Computed values

According to DFT (PBEsol), BeCdSeTe [Pmm2] (+1.5% strain along the [001] axis, no transverse cell relaxation) (remark: doubtful) has a static dielectric constant of 11.0.

At the MS-PBEl level, In5PAs2Sb2 [C2/m] shows a density of states within about 0.2 eV of the Fermi level of 0.500 states/eV per atom.

According to optB88-vdW, ZrSn₃SSe₇ [P3m1] has a volume of 26.6 Å³ per atom.

At the B3LYP level, Al₂BP₂As [P3m1] ((0001) biaxial strain, ε = +0.5%) shows a calculated band gap of 2.55 eV.

At the r2SCAN meta-GGA level, Nb₂TaVC₄ [R-3m] shows a density of states within about 0.2 eV of the Fermi level of 0.404 states/eV per atom.

At the r2SCAN meta-GGA level, TaNb₅Ru₂ [I4/mmm] (remark: without LO-TO splitting) shows a highest zone-center phonon of 245 cm⁻¹.

According to HSE06 hybrid DFT, Sr₃AsSb [Pmmn] (in the unit cell of Sr₃AsBi) has a calculated smallest direct gap of 1.445 eV.

According to r2SCAN meta-GGA, CoAuSn [I4/mmm] has a volume of 17.0 Å³ per atom.

At the LAK level, HfZrMoN₃ [P6₃mc] shows a density of states within about 0.4 eV of the Fermi level of 0.473 states/eV per atom.

According to WC, MgCu₂In [P4/mmm] has a density of states within about 0.2 eV of the Fermi level of 0.283 states/eV per atom and a mean Fermi velocity of 10.21 10⁵ m/s.

At the sX-LDA level, B4P2AsSb [P-4m2] shows a calculated smallest direct gap of 1.186 eV.

At the HSE06 hybrid DFT level, NbPtSi [P4/nmm] shows a density of states within about 0.2 eV of the Fermi level of 0.338 states/eV per atom, a shear modulus (Hill average) of 111.3 GPa, a Young's modulus (Hill average) of 288.3 GPa, an elastic constant C11 of 340.0 GPa, an elastic constant C12 of 219.7 GPa and an elastic constant C13 of 138.8 GPa.

According to MACE-MPA-0 (machine-learned potential), Mg₂Zn₄S₅Se [P3m1] has a bulk modulus of 62 GPa.

At the HSE06 hybrid DFT level, HfRuTiSi2 [I-4m2] shows a density of states within about 0.2 eV of the Fermi level of 0.410 states/eV per atom, a shear modulus (Hill average) of 64.89 GPa, a Young's modulus (Hill average) of 174.3 GPa, an elastic constant C11 of 249.6 GPa, an elastic constant C12 of 145.1 GPa and an elastic constant C13 of 140.1 GPa.

At the PET-MAD-S 1.6 (machine-learned potential) level, W₂AlC [P6₃/mmc] ((10-10) biaxial strain, ε = -2.25%) (remark: without LO-TO splitting) shows a highest zone-center phonon of 646 cm⁻¹.

At the r2SCAN meta-GGA level, Y₄AsN₃ [Pm-3m] shows a density of 5.634 g/cm³, a mean distance to the nearest neighbour of 2.592 Å, a lattice constant a of 5.184 Å, a mean distance from N to its 6 nearest neighbours of 2.592 Å and a mean distance from As to its 6 nearest neighbours of 2.592 Å.

At the r2SCAN meta-GGA level, In₃GaB₂P₆ [P3m1] (in the unit cell of In₃GaB₂As₆) shows a lowest optical phonon at the zone centre (negative if imaginary) of 41.70 cm⁻¹.

At the r2SCAN meta-GGA level, In3Ga2N4As [R3m] (+0.75% uniaxial strain along [0001]) (remark: without LO-TO splitting) shows a highest zone-center phonon of 653 cm⁻¹.

At the DFT-LDA level, Al₄BNP₄ [R3m] shows a calculated smallest direct gap of 0.524 eV.

According to r2SCAN meta-GGA, NbAu₄ [I4/m] (-1.6% uniaxial strain parallel to [001]) (remark: without LO-TO splitting) has a highest zone-center phonon of 158 cm⁻¹.

At the DFT-LDA level, SrSn2 [P-3m1] shows a density of states within about 0.2 eV of the Fermi level of 0.113 states/eV per atom.

At the Stillinger-Weber (force field) level, Hg₆STe₅ [C222] shows a bulk modulus of 46 GPa.

According to HSE06 hybrid DFT, KNaTl₂I₄ [P2/m] (-3% uniaxial strain parallel to [100]) has a calculated smallest direct gap of 3.589 eV.

At the DFT (PBEsol) level, D03 Cu₃Al (remark: without LO-TO splitting) shows a highest zone-center phonon of 298 cm⁻¹.

At the r2SCAN+D3(BJ) level, TaNbCSe2 [C2/m] shows a volume of 17.3 Å³ per atom.

At the PET-MAD-S 1.6 (machine-learned potential) level, Rh₃Al [P6₃/mmc] shows a formation energy of -0.49 eV per atom.

At the DFT (PBEsol) level, ScAsS₃Se [P1] shows a formation energy of -0.65 eV per atom.

At the PET-OMat-S (machine-learned potential) level, SnSe2 [I-42d] shows a lowest optical phonon at the zone centre (negative if imaginary) of 37.41 cm⁻¹.

According to WC, MgZnO₂ [Cmmm] ((001) biaxial strain, ε = +0.5%) has a volume of 12.6 Å³ per atom.

At the AM05 level, La3FeSb [P4mm] shows a density of states within about 0.2 eV of the Fermi level of 0.829 states/eV per atom.

At the HSE06 hybrid DFT level, TiCu₂ [P6/mmm] (remark: without LO-TO splitting) shows a highest zone-center phonon of 231 cm⁻¹.

According to HSE06 hybrid DFT, CsO [Cmce] has a calculated smallest direct gap of 3.285 eV.